BEEF-vdW gives a cadmium substitutional on aluminum (Cd_Al) in CTAS (Ca3Al3Si2TaO14) (substituted fraction x = 1/9) (remark: doubtful: the cell isn't fully relaxed) a total spin magnetic moment of the cell of 0.999 Bohr magnetons and a maximum site-projected spin moment of 0.157 Bohr magnetons.
r²SCAN predicts that a chromium substitutional on aluminum (Cr_Al) in rock-salt AlN (substituted fraction x = 1/27) has a total spin magnetic moment of the cell of 3 Bohr magnetons and a maximum site-projected spin moment of 2.534 Bohr magnetons.
PBEsol gives a neutral vacant iridium site (Va_Ir) in intermetallic TaIrCoAl [R3m] (32-atom supercell) (remark: doubtful: the moment doesn't fit the electron count, so bands are partly filled on this k-mesh) a total spin magnetic moment of the cell of 0.602 Bohr magnetons and a maximum site-projected spin moment of 1.236 Bohr magnetons.
PBEsol predicts that a rhodium substitutional on silicon (Rh_Si) in chalcopyrite-type ZnSiP2 (12.5% Rh substitution) (remark: doubtful: the moment doesn't fit the electron count, so bands are partly filled on this k-mesh) has a total spin magnetic moment of the cell of 0.776 Bohr magnetons and a maximum site-projected spin moment of 0.245 Bohr magnetons.